MnS (manganese monosulfide) (R-3m), on the lattice of MnSe by LDA -> magnetic moment per atom 0.00 μB/atom
Mn2BaPSb (I4mm), on the lattice of BaMn2PAs by PBEsol -> magnetic moment per atom 0.63 μB/atom
FeSrSb2O6 (R3) by PBEsol -> magnetic moment per atom 0.40 μB/atom
Fe6Co2PtNi (P4mm) by mBEEF -> magnetic moment per atom 2.18 μB/atom